Simulation summary

1. 3C-GaP, interstitial He (He_i), in the lowest form on its migration path: DFT (PBEsol) (remark: not checked against measurements) elastic dipole P at charge 0, with P_ij = P δ_ij (positive for expansion of the host) 2.2 eV
2. zinc-blende AlAs [#216], interstitial Ga (Ga_i), in the lowest form on its migration path: hybrid DFT (HSE06) (remark: not checked against measurements) isotropic elastic dipole in charge state +1 with the Fermi level at the VBM (positive for lattice expansion) 7.3 eV
3. zinc-blende TeZn, interstitial O (O_i), in the lowest form on its migration path: DFT (r2SCAN) (remark: not checked against measurements) isotropic elastic dipole in charge state -2 with the Fermi level at the VBM (positive for lattice expansion) 3.2 eV
4. diamond-cubic Ge, substitutional Ag (AgGe), in its lowest form at each charge: DFT (r2SCAN) (remark: the spin is unsure) elastic dipole P at charge 0, with P_ij = P δ_ij (positive for expansion of the host) 2.7 eV
5. Nb [#229], substitutional Be (BeNb): DFT (PBEsol) (remark: this method missed its lab check) isotropic elastic dipole (positive for lattice expansion) -8.0 eV